Computed values

Formula	Symmetry	Case	Method	Remark	Result
tetragonal La2YGaN	P4/mmm, no. 123	Vac_N[0], cell size N_atoms = 30	hybrid DFT (HSE06)	-	density of states within about 0.4 eV of the Fermi energy 0.471 states/eV per atom
orthorhombic Cu2GeSTe2	Imm2, no. 44	(100) facet, thickness t = 8.3 Å	r²SCAN+SOC	-	density of states within about 0.2 eV of the Fermi energy 0.510 states/eV per atom
tetragonal YCu4	I4/mmm, no. 139	(001) facet, thickness t = 4.4 Å	DFT (r2SCAN)	-	mean NN distance 2.485 Å; film thickness (nucleus to nucleus) 2.595 Å; shortest interatomic distance d_min 2.408 Å
B11 TiAg	P4/nmm	Au substituting for Ti, 1 in 16	hybrid DFT (HSE06)	-	density of states within about 0.4 eV of the Fermi energy 0.397 states/eV per atom
monoclinic zinc molybdate	P2/c, no. 13	(001) facet, thickness t = 7.3 Å	r²SCAN+rVV10	-	electron affinity χ 5.27 eV
rhombohedral CuAlF6	R-3, no. 148	(11-20) facet, thickness t = 4.8 Å	DFT (PBEsol)	-	total magnetic moment per atom 0.00 μB/atom
AuGaTe2	I-42d	neutral Au vacancy, 32-atom cell, from the pure elements	SevenNet-l3i5 (machine-learned potential)	-	ΔEf 0.16 eV
tetragonal titanium orthosilicate	P-421m, no. 113	(001) facet, thickness t = 11.4 Å	hybrid DFT (HSE06)	-	γ_surf 2.25 J m⁻²
Sr2Ir	-	(110) film, about 8 Å thick, with Co for the outermost Ir	hybrid DFT (HSE06)	-	total magnetic moment per atom 0.47 μB/atom
rhombohedral CdInAsS	R3m, no. 160	(11-20) facet, thickness t = 12.7 Å	hybrid DFT (HSE06)	-	computed energy band gap 1.66 eV
Zr2CoNi	P21/m	(100) surface, 9.8 Å film	DFT (r2SCAN)	-	mean NN distance 2.616 Å; film thickness (nucleus to nucleus) 7.572 Å; shortest interatomic distance d_min 2.589 Å
Pd2Cu13	P-1	Ag substituting for Pd, 1 in 4	DFT (PBEsol)	-	substitution energy 0.69 eV
trigonal CaIr2O6	P-31m, no. 162	(10-11) facet, thickness t = 9.9 Å	r²SCAN+D3(BJ)-ATM	doubtful	total magnetic moment per atom 0.15 μB/atom
tetragonal La3Zn2Al	P4/mmm, no. 123	-	DFT (PBEsol)	-	lowest zone-center optical phonon frequency (negative if imaginary) 66.41 1/cm
monoclinic Y3Zn2Si4	C2/m, no. 12	Y_i[0], 27-atom host supercell, chemical potentials taken from the elemental phases	hybrid DFT (HSE06)	doubtful: it includes the strain energy of another functional's geometry	ΔEf 4.54 eV
Mo2Se3Te	Pm	sheet, 1 layer	r²SCAN+rVV10	-	heat of formation -0.50 eV per atom
orthorhombic Ta2Ge	Pnma, no. 62	(100) facet, thickness t = 10.2 Å	DFT (r2SCAN)	-	density of states within about 0.2 eV of the Fermi energy 0.533 states/eV per atom
tetragonal Hf3Ru2Ir	P4/mmm, no. 123	-	rev-vdW-DF2	doubtful: it includes the strain energy of another functional's geometry	heat of formation -0.86 eV per atom
tetragonal Cs2HgF5	P4/mmm, no. 123	Vac_F[0] (6-fold site), cell size N_atoms = 32	DFT-LDA	-	density of states within about 0.4 eV of the Fermi energy 0.391 states/eV per atom
orthorhombic Mg2CdSe2Te	Cmc21, no. 36	(100) facet, thickness t = 19.6 Å	DFT (r2SCAN)	-	ionisation energy 6.10 eV
hexagonal Mg4IrNiIn2	P-6m2, no. 187	Al_Mg (next to 3 In, 3 Ir, 4 Mg and 1 Ni), doped with 25% aluminum	DFT (PBEsol)	-	density of states within about 0.4 eV of the Fermi energy 0.388 states/eV per atom
Hf2ZrTiSe8	-	S substituting for Se (site 2 of 4) in a sheet, 1 in 16	DFT (r2SCAN)	-	lattice parameter a 6.449 Å; lattice parameter b 7.449 Å; geometric thickness (center to center of the outermost atoms) 3.151 Å; average bond length at the dopant site (3 nearest neighbors) 2.507 Å; relative change in area per atom -0.445 %
Au2Cu13	P-1	(010) surface, 10.8 Å film	DFT (r2SCAN)	-	γ_surf 1.60 J m⁻²
trigonal Y3Sb2S	P-3m1, no. 164	(10-10) facet, thickness t = 14.4 Å	DFT (r2SCAN)	-	work function Φ 3.35 eV